[PBE0-D3(BJ)/SMD//B3LYP-D4] H3PO4-assisted hydrolysis of the Si–O bond in the SiO2 cluster model SiF3-OSiF3 in aqueous solution, 3 additional explicit water molecules, 1 M etchant, associative pathway, not the lowest path found (remark: this method missed its lab check; rough, as a constrained structure stands in for a saddle; the vibrations don't confirm a saddle): Gibbs energy barrier at 25 °C (largest rise from the reactants or any minimum reached first) = 37.1 kJ/mol
[PBE0-D3(BJ)/SMD//B3LYP-D4] aqueous cleavage of the Si-Si bond of SiH(OSiH3)2-SiH3 (a cluster model of silicon's native oxide) by HF with H3O⁺, with 3 additional explicit waters, etchant as a preformed complex at 1 M, direct adduct-free alternative to the lowest pathway located (remark: this method missed its lab check): Gibbs energy barrier at 25 °C (largest rise from the reactants or any minimum reached first) = 134.7 kJ/mol